Te<sub>2</sub>GeO<sub>6</sub> in P2<sub>1</sub>/c, Cl<sub>O</sub> (site 2 of 3), 1 in every 24 substituted
functional: PBE+D3(BJ)
net spin moment of the cell: 1 μB
largest spin moment on one atom: 0.762 μB

alpha-Si<sub>3</sub>N<sub>4</sub>, Ge<sub>N</sub> (site 2 of 4), 1 in every 16 substituted
functional: HSE06
remark: doubtful
net spin moment of the cell: 0.000 μB
largest spin moment on one atom: 0.000 μB

loellingite FeAs<sub>2</sub>, Ir<sub>Fe</sub>, 1 in every 8 substituted
functional: PBEsol
net spin moment of the cell: 0.968 μB
largest spin moment on one atom: 0.431 μB

AlN (aluminum nitride), V<sub>N</sub><sup>0</sup>, 36-atom simulation cell
functional: PBE+D3(BJ)
net spin moment of the cell: 1 μB
largest spin moment on one atom: 0.051 μB

ReO3-type AlF<sub>3</sub>, H<sub>i</sub><sup>0</sup>, 32-atom simulation cell
functional: PBEsol
net spin moment of the cell: 1 μB
largest spin moment on one atom: 0.378 μB

Mg<sub>4</sub>ZnO<sub>5</sub> (magnesium zinc oxide) in C2/m, As<sub>O</sub> (next to 5 Mg and 1 Zn), 1 in every 15 substituted
functional: LAK
net spin moment of the cell: 1 μB
largest spin moment on one atom: 0.370 μB

Zn2TiO4 in P4122, Ga substituting for Zn (4-fold site), 1 in 8
functional: PBEsol+U
remark: doubtful
net spin moment of the cell: 0.018 μB
largest spin moment on one atom: 0.008 μB

Al<sub>2</sub>InN<sub>3</sub> (aluminum indium nitride) in Cmc2<sub>1</sub>, V<sub>N</sub><sup>0</sup> (3-fold site), 48-atom simulation cell
functional: PBE
remark: doubtful
net spin moment of the cell: 0.105 μB
largest spin moment on one atom: 0.006 μB

La<sub>2</sub>Cl<sub>3</sub>I<sub>3</sub> in Amm2, La<sub>i</sub><sup>0</sup>, 24-atom simulation cell
functional: vdW-DF2
net spin moment of the cell: 1.001 μB
largest spin moment on one atom: 0.322 μB

In<sub>2</sub>AlGaP<sub>2</sub>As<sub>2</sub> in Fmm2, Fe<sub>Al</sub>, 1 in every 4 substituted
functional: r²SCAN+rVV10
net spin moment of the cell: 5 μB
largest spin moment on one atom: 3.502 μB

LiF (lithium fluoride) in I4/mmm, H<sub>i</sub><sup>0</sup>, (001)-oriented, in-plane biaxial strain of +0.5%, supercell size 32 atoms
functional: PBE+D4
net spin moment of the cell: 0.906 μB
largest spin moment on one atom: 0.884 μB

Na<sub>2</sub>CaOF<sub>2</sub> in P4/mmm, La<sub>Ca</sub>, at a (001) biaxial strain of +1% (ordered structure's axes), site fraction 1/4
functional: PBE+D3(BJ)
remark: doubtful
net spin moment of the cell: 0.339 μB
largest spin moment on one atom: 0.080 μB